{"compound": "BaCdAsF", "space_group": "P4/nmm, no. 129", "system": "-1.5% uniaxial strain along [001]", "method": "PBEsol", "remark": "doubtful", "mean high-frequency relative permittivity": 8.597, "orientationally averaged refractive index in the long-wavelength limit": 2.932}
{"compound": "lithium yttrium titanium oxide LiYTi2O6", "space_group": "R3, no. 146", "system": "on the lattice of LiScTi2O6", "method": "HSE06", "mean nearest-neighbour (NN) spacing [Å]": 1.908, "mean distance between the yttrium site and the 6 closest atoms [Å]": 2.266}
{"compound": "Fe2WCSn", "space_group": "P4/mmm, no. 123", "method": "HISS", "density of states within about 0.2 eV of the Fermi energy [states/eV per atom]": 0.197, "spin polarization around the Fermi energy [%]": -69.14, "largest local spin magnetic moment μ_spin [Bohr magnetons]": 2.549}
{"compound": "chromium nickel arsenide CrNi3As2", "space_group": "Ibam, no. 72", "method": "r²SCAN+rVV10", "remark": "doubtful: it includes the strain energy of another functional's geometry", "formation energy [eV/atom]": -0.14}
{"compound": "YLuC3N6", "space_group": "R3, no. 146", "system": "on the lattice of LuScC3N6", "method": "r2SCAN", "median energy of optical excitations [eV]": 7.270}
{"compound": "Al5P2AsSb2", "space_group": "Imm2, no. 44", "method": "mBJ", "electron effective mass m* [m_e]": 0.31}
{"compound": "CsCl-type RhIn", "system": "-1.5% biaxial strain in the (001) plane", "method": "PET-OMAD-S (machine-learned potential)", "mean in-plane stress (negative in compression) [GPa]": 0.772}
{"compound": "Mg-La-Pt-In compound MgLaPtIn3", "space_group": "Pmma, no. 51", "system": "-4.5% biaxial strain in the (001) plane", "method": "LDA", "density of states within about 0.4 eV of the Fermi energy [states/eV per atom]": 0.366}